Computed values

| formula | system | method | remark | result |
|---|---|---|---|---|
| Cl-terminated Si(100)-(2×1) (one Cl per dimer atom) | etch step Cl2(g) → Cl (held as an anion, near the surface but with no covalent bond to it) + Cl (on the site's own Si and its neighbour Si), with the surface's Si-Si (the named bond) parted (the first reaction of Cl2 near the Si-Si dimer bond of (*Si)2(*SiCl)SiCl; biaxially strained by -2%), 1.14 nm² surface cell | r2SCAN+rVV10 | - | zero-point energy term ΔZPE in the reaction barrier from the adsorbed state -0.01 eV; ZPE(TS) − ZPE(separated reactants) 0.00 eV; zero-point energy term in the adsorption energy of the pre-reaction complex 0.01 eV; ZPE correction to the reaction energy (separated reactants → product) 0.03 eV |
| the reaction SiH3N(CH3)2* → SiH2N(CH3)2* + H* on Si-terminated tetragonal WSi2(112) precovered with 4.8 CH3 per nm² | 1.24 nm² cell | harmonic transition-state theory on RPBE//rev-vdW-DF2 | the surface itself rearranges; may be too fast, as any rise to the separated fragments isn't counted | log10(s_r) at 300 °C, with s_r the reactive sticking coefficient without blocking by the layer -28.0 |
| amorphous In-Zn-O with In:Zn = 2:1 | In atom (bonded to 6 O; 2.62 Å from the defect) at an O vacancy (charge +2; the missing O was bonded to 4 In; nearest metals In at 2.1 Å, In at 2.3 Å, In at 2.5 Å, In at 2.6 Å and In at 3.3 Å) | LAK on r2SCAN geometries | such values missed their lab check, which had only other elements; a learned potential made the glass | C_Q (e²qQ/h) of ¹¹⁵In -211 MHz |
| antipolar orthorhombic (Pbca) ZrO2 with Al on 12.5% of the cation sites and compensating vacancies on 3.12% of the O sites | clamped to the polar phase's (001) plane at -2% biaxial strain, in its own lowest orientation, one quasi-random Zr28Al4O62 cell | r2SCAN+rVV10 | - | volume per cation 32.87 Å3; mean biaxial stress (tension positive) -0.5 GPa |